Ba2 Ca1 Te3 (P-3m1, no. 164) | r2SCAN+rVV10 | hole mass (in the ab plane): 0.73 m_e | hole mass (along c): 0.51 m_e
Ag1 Sc1 Te2 (P-3m1, no. 164) | r2SCAN+rVV10 | hole mass (in the ab plane): 0.19 m_e | hole mass (along c): 0.59 m_e
As1 Cd1 K1 O4 (R-3, no. 148) | r2SCAN meta-GGA | hole mass (in the ab plane): 8.4 m_e | hole mass (along c): 20 m_e
C16H15NO5 (P21) | r2SCAN+rVV10 | hole mass (along a): 2.7 m_e | hole mass (along b): 19 m_e
Cu1 O9 Se3 (Cc, no. 9) | r2SCAN meta-GGA | hole mass (along c): 6.2 m_e | hole mass (along b): 24 m_e
C2 O2 Rb1 (C2/m, no. 12) | r2SCAN meta-GGA | hole mass (along b): 1.9 m_e | hole mass (at 27° from [10−1]): 13 m_e | hole mass (at 17° from [101]): 27 m_e
Am1 O1 S1 (Cmce, no. 64) | r2SCAN meta-GGA | hole mass (along c): 5.1 m_e | hole mass (along b): 8.8 m_e | hole mass (along a): 17 m_e
Bi3 Cs3 S8 Sn1 (R-3m, no. 166) | r2SCAN+rVV10 | hole mass (in the ab plane): 1.3 m_e | hole mass (along c): 3.4 m_e
Gd1 H1 O5 S1 (P2_1/c, no. 14) | r2SCAN meta-GGA | hole mass (at 12° from [10−1]): 2.2 m_e | hole mass (at 15° from [101]): 4.5 m_e | hole mass (along b): 35 m_e
C13H14Cl2N2Pb (P21/m) | r2SCAN+rVV10 | hole mass (at 4° from a): 2.4 m_e | hole mass (along b): 9.1 m_e | hole mass (at 4° from the normal to the ab plane): 15 m_e
Gd1 O8 Sm1 V2 (I-4m2, no. 119) | r2SCAN meta-GGA | hole mass (in the ab plane): 3.8 m_e | hole mass (along c): 7.7 m_e
Mo1 Np1 O6 Tl1 (P-31c, no. 163) | r2SCAN meta-GGA | hole mass (in the ab plane): 9.0 m_e
Ac1 K3 La2 S6 (C2/m, no. 12) | r2SCAN+rVV10 | hole mass (along b): 2.0 m_e | hole mass (along a): 2.2 m_e | hole mass (normal to the ab plane): 4.6 m_e
B2 Ca1 Nb1 O6 (R-3, no. 148) | r2SCAN meta-GGA | hole mass (in the ab plane): 15 m_e | hole mass (along c): 10 m_e
N2 Te3 Y4 (C2/m, no. 12) | r2SCAN+rVV10 | hole mass (along b): 0.13 m_e | hole mass (at 23° from c): 0.65 m_e | hole mass (at 12° from [101]): 4.2 m_e
ordered Mg0.5Hg0.5Br2 (R-3m, no. 166) | r2SCAN+rVV10 | hole mass (in the ab plane): 1.6 m_e